Formula & Space group & Case & Method & Remark & Result \\
\hline
hexagonal GaN & - & substitutional Co impurity at the Ga site, charge -1, 3 unpaired electrons, no free-carrier scattering, 1e20 defects/cm³ & HSE06 (partly with r2SCAN force constants) + T-matrix and Boltzmann transport & the same calculation in r2SCAN missed its lab check on dopants that give free carriers; the defect's scattering is probably a little low; leaves out scattering by the defect's spin or reorientation & average rate of phonon scattering by defects at 1 THz 0.020 ns⁻¹; average rate of phonon scattering by defects at 1.5 THz 0.099 ns⁻¹; average rate of phonon scattering by defects at 2 THz 0.30 ns⁻¹; average rate of phonon scattering by defects at 3 THz 1.5 ns⁻¹; average rate of phonon scattering by defects at 4 THz 6.1 ns⁻¹; average rate of phonon scattering by defects at 6 THz 13 ns⁻¹ \\
isolated neutral Sc–In diatomic system & - & lowest electronic state found, classical scattering by the repulsive part of the potential, In striking Sc at rest, by laboratory energy & scalar-relativistic r2SCAN & not checked against measurements & cross-section for nuclear stopping at an energy of 355 eV 647 eV Å²; cross-section for nuclear stopping at an energy of 1066 eV 1150 eV Å²; cross-section for nuclear stopping at an energy of 3554 eV 2020 eV Å²; cross-section for nuclear stopping at an energy of 10662 eV 3080 eV Å² \\
Mo(110)-(2×1) with 0.5 ML of O in threefold hollow sites & - & Xe atom (no bond to the surface) of reacted XeF2 (split into Xe (with no bond to the surface) and 2 × F (on Mo)), coverage 0.89 per nm² & r2SCAN ΔSCF on r2SCAN+rVV10 geometries & not checked against measurements; other products may be lower & xenon 3d5/2 core-electron binding energy shift (ΔCEBE) from Xe bonded to 2 F in gaseous XeF₂, after addition of the work function of the surface without adsorbate -4.68 eV; Xe 3d5/2 binding-energy shift excluding final-state relaxation, with the pre-adsorption surface work function added (reference: Xe bonded to 2 F in gas-phase XeF₂) -3.04 eV; core-hole screening part of ΔE_B(Xe 3d5/2) relative to Xe coordinated by 2 F in XeF₂(g), with the adsorbate-free work function Φ added -1.64 eV \\
outdiffusion of chlorine at the RuAl(100) surface with Al termination & - & 1.4 Cl atoms/nm², from its most stable site 2.15 to 4.3 Å deep to that up to 2.15 Å deep & rev-vdW-DF2 & not checked against measurements; the saddle leads to a state with a displaced host atom & effective barrier for the overall process, ZPE not included 0.71 eV; change in the energy barrier on including zero-point energy -0.02 eV; pre-exponential factor at 300 °C 7.6e+12 s⁻¹ \\
a single Rh adatom on diamond(111), with one H on each top C atom & - & - & transition-state theory on HSE06//r2SCAN+rVV10 & the same calculation in r2SCAN+rVV10 missed its lab check on barriers; it has partly or wholly broken a bond of the surface; the prefactor is assumed, and may be tenfold off & Γ_hop per path in the easiest direction at 25 °C 1.9e-06 s⁻¹; Γ_hop per path in the easiest direction at 100 °C 0.013 s⁻¹; Γ_hop per path in the easiest direction at 250 °C 310 s⁻¹; Γ_hop per path in the easiest direction at 400 °C 89000 s⁻¹ \\
a-InGaZnO₄ & - & O atom (bonded to 2 In and 1 Ga; 3.61 Å from the defect) at an O vacancy (charge 0; the missing O was bonded to 3 In; nearest metals In at 1.7 Å, In at 1.8 Å, In at 2.1 Å, Zn at 3.1 Å and In at 3.2 Å) & HSE06 on r2SCAN geometries & such values missed their lab check; a learned potential made the glass & ¹⁷O C_Q 2.85 MHz \\
the gas-phase dissociative ionization e⁻ + RuCpEt(CO) → RuCpEt⁺ + CO + 2 e⁻ & - & - & r2SCAN-D4//ωB97X-D3(BJ) & not checked against measurements & thermodynamic energy threshold E_thr at 0 K 8.97 eV \\
a-In–Ga–Zn–O with cation ratio In:Ga:Zn = 2:2:1 & - & O atom (bonded to 3 In and 1 Zn; 3.04 Å from the defect) at interstitial H (charge -1; as H on metal; nearest metals In at 1.9 Å, In at 2.0 Å, Ga at 2.6 Å, Ga at 3.1 Å and In at 3.1 Å) & LAK on r2SCAN geometries & such values missed their lab check; a learned potential made the glass; usually not the lowest form at this charge & ¹⁷O C_Q 1.92 MHz \\
Si (Fd-3m) with In on 3.12% of the Si sites (1.5×10²¹ cm⁻³) & - & periodic array of neutral dopants, at the undoped r2SCAN lattice, no spin-orbit coupling & HSE06 on r2SCAN geometries & not checked against measurements & Fermi level position below the valence band maximum 0.340 eV; height of the conduction-band minimum (CBM) above the Fermi energy 1.249 eV \\
rock salt-type Al₀.₆₇Sc₀.₃₃N:In (8.33% of cations) & - & stress-free, one quasi-random Al28Sc16In4N48 cell & r2SCAN+rVV10 & - & effective coordination number of nitrogen 5.7; mean bond distance of N to its bonded neighbours 2.117 Å \\
the reaction CHNH2* → NH2* + CH* on Si-terminated NiSi2(111) & - & - & harmonic transition-state theory on RPBE//rev-vdW-DF2 & - & log10 of the forward rate coefficient in s⁻¹ at 200 °C 0.1; log10 of the forward rate coefficient in s⁻¹ at 300 °C 2.2; log10 of the forward rate coefficient in s⁻¹ at 400 °C 3.8; lg(k_rev/s⁻¹) at 300 °C, site-normalised, unit coverages -1.9 \\
gaseous GaH2I & - & - & PBE0-D3(BJ) & - & total dipole moment 1.65 D; HOMO level -7.46 eV; calculated HOMO–LUMO gap 5.47 eV; zero-point correction 36.4 kJ/mol; S°_298 284 J/(mol K); strongest IR band position (harmonic) 727 cm-1 \\
gas-phase ion-pair formation e⁻ + LaCl3(OMe2) → LaCl2(OMe2)⁺ + Cl⁻ + e⁻ & - & - & B2GP-PLYP-D3(BJ)//ωB97X-D3(BJ) & not checked against measurements & thermodynamic energy threshold E_thr at 0 K 7.12 eV \\
an intermediate of the gas-phase ligand exchange HfCl4 + Al(N(CH3)2)3 → Hf(N(CH3)2)Cl3 + Al(N(CH3)2)2Cl & - & singlet, with both the old and the new bonds & PW6B95-D3(BJ)//ωB97X-D3(BJ) & not checked against measurements & enthalpy at 298 K with respect to the infinitely separated reactants -200.9 kJ/mol \\
gas-phase dissociation WF6(PMe3) → WF5(PMe3) + F & - & - & PBE0-D3(BJ)//ωB97X-D3(BJ) & not checked against measurements & ΔE_diss(0 K) 3.91 eV \\
wurtzite BeO with Mg on 41.7% of the cation sites & - & stress-free, one quasi-random Be28Mg20O48 cell & HSE06 & not checked against measurements & √(C_33^D/ρ) 9.39 km s⁻¹ \\
wurtzite AlN with La on 33.3% of the cation sites & - & (0001) film at +1% biaxial strain, one quasi-random Al32La16N48 cell, single domain & PBEsol & the same calculation in r2SCAN+rVV10 missed its lab check & clamped-film piezoelectric coefficient d33,f along the film normal 6.55 pm/V \\
eighth intermediate in the aqueous cleavage of the Si-N bond of Si(NH2)3-N(CH3)SiH3 (a cluster model of SiCN) by water (helped by H3PO4) & - & 3 further explicit waters, etchant at 1 mol/L, associative path; at this point: adduct & B3LYP-D4/C-PCM & - & interatomic distance r(Si-N) for the bond to the departing group 1.980 Å; new Si–O bond length 1.643 Å; angle θ between the newly formed bond and the bond to the leaving group (LG) 90 ° \\
gaseous Ga(vinyl)3 & - & name: trivinylgallium & ωB97M-V without VV10//ωB97X-D3(BJ) & - & total dipole moment 0.01 D \\
zinc-blende InP & F4̄3m, cubic & H interstitial, charge -1, no free-carrier scattering & r2SCAN + T-matrix and Boltzmann transport & this method missed its lab check on dopants that give free carriers; the defect's scattering is probably a little low; rough, as an atom is too loosely held to be harmonic & defect concentration giving Δκ_L/κ_L,0 = −10% at 300 K 2.3e+18 per cm³; defect concentration giving Δκ_L/κ_L,0 = −50% at 300 K 3.3e+19 per cm³ \\
cleavage of the TaH₂–O bond in gas-phase Ta(O)H₂ & - & - & B2GP-PLYP-D3(BJ)//ωB97X-D3(BJ) & not checked against measurements; a ground state's spin is unsure & ΔE_diss(0 K) 8.72 eV \\
the reaction CH4* → CH3* + H* on Mo/N-terminated β-Mo2N(001) & - & - & rev-vdW-DF2 & not checked against measurements & reaction energy relative to isolated adsorbed species, without coadsorbate interactions -0.08 eV \\
dissociation of adsorbed PtF₆ into adsorbed PtF₅ and an adsorbed F atom on Si-terminated PtSi(011) (axes b < a < c) & - & - & r2SCAN+rVV10//rev-vdW-DF2 & this method puts whole depositions too far uphill & reaction energy relative to isolated adsorbed species, without coadsorbate interactions -2.63 eV \\
tetragonal (P42/nmc) Hf0.5Zr0.5O2 with Ce on 6.25% of the cation sites & - & clamped to the polar phase's (111) plane at -1% biaxial strain, in its own lowest orientation, one quasi-random Hf15Zr15Ce2O64 cell & PBEsol & not checked against measurements & shortest lattice parameter of the pseudocubic cell 5.067 Å; pseudocubic lattice parameter b_pc, with a_pc ≤ b_pc ≤ c_pc 5.073 Å; longest pseudocubic lattice constant 5.192 Å \\
a-In–Ga–Zn–O with cation ratio In:Ga:Zn = 1:3:2 & - & In atom (bonded to 5 O at 2.06 to 2.36 Å), defect-free, quenched sample 4 & r2SCAN & such values missed their lab check, which had only other elements; a learned potential made the glass & ¹¹⁵In quadrupolar coupling constant C_Q -276 MHz; EFG asymmetry parameter η 0.56 \\
oxygen vacancy near the interface of (0001)-oriented GaN with Al₂O₃ & - & 1.7 Å into the amorphous Al2O3 from interface 2, the N face, (000-1), of GaN against Al2O3, at a site bonded to 3 Al & HSE06 & one site in one model; this method missed its lab check & one third of the trace of the 27Al hyperfine tensor A, atom with the most spin, charge state +1 299.0 MHz \\
a-Ga₂O₃ & - & O atom (neighbours Ga at 1.85 Å (which has 4 O), Ga at 1.88 Å (4 O), Ga at 1.92 Å (4 O); 2.38 Å from the defect) at an O vacancy (charge +2; the missing O was bonded to 3 Ga; nearest metals Ga at 2.4 Å, Ga at 2.4 Å, Ga at 3.0 Å, Ga at 3.2 Å and Ga at 3.5 Å) & LAK on r2SCAN geometries & such values missed their lab check; a learned potential made the glass; includes a lasting rearrangement of the glass & ¹⁷O C_Q 4.67 MHz; EFG asymmetry parameter η 0.65 \\
h-BN & P63/mmc & interstitial H & r2SCAN+rVV10 & - & net atomic charge of H from Bader analysis, defect charge state +1 0.43 e; net atomic charge of H from Bader analysis, defect charge state -1 -0.67 e \\
dimerized Si(100)-(2×1) surface saturated with one H atom per dimer atom & - & (2,4-dimethylpentadienyl)(ethylcyclopentadienyl)ruthenium adsorbed, 1.18 nm² cell & r2SCAN+rVV10 & crowded by its periodic images & shortest ruthenium–hydrogen distance, from the molecule to the surface 2.92 Å \\
As₂Se₃ & C2/m, monoclinic & substitutional Ga impurity at the As site, on the 4i site with 6 Se neighbours at a mean 2.68 Å & r2SCAN+rVV10 with HSE06 band edges & a charge may not be stable; a further charge may be stable; this method missed its lab check & most positive thermodynamically stable charge state 0.00 e \\
CN* on Ir(111) at a CN precoverage of 6.8 nm⁻² & - & 1.03 nm² cell & rev-vdW-DF2 & the layer rearranges into a higher form than its reference, and a lower one may exist & nearest surface Ir distance from adsorbate C 1.96 Å; nearest surface Ir distance from adsorbate N 2.36 Å; C-N bond length of the adsorbed species 1.20 Å \\
Cu₃Al & Pmmn, orthorhombic & O interstitial, with the a axis shorter than b & r2SCAN & - & Ω_rel (supercell size: 192 sites) 10.5 Å3; nearest defect atom–Al distance 1.86 Å; QTAIM charge of the O defect atom -1.58 e \\